Computed values

crystal & system & theory & remark & base-10 logarithm of the oxidized-Cu-to-SiO2 uptake rate ratio at 150 °C \\
\hline
Cu2O(100) representing native copper oxide (bridging OH density 5.6 nm⁻²) versus a-SiO2 (OH density 4.1 nm⁻²) & initial uptake of tricarbonyl(trimethylenemethane)ruthenium after the inhibitor acetylacetone (enol) (100 Pa; a full layer wherever it stays), precursor pressure at the surface 10 Pa & transition-state theory on r2SCAN+rVV10 (no better than guessing on published processes) & this method missed its lab check on sticking probabilities; first steps on ideal surfaces, not a film's selectivity; one patch of a glass that a learned potential made; the reference surface relaxed to a lower form; the slab has a lower form; this approach missed its lab check on selectivity; uptake on oxidised Cu is rough & -19.6 \\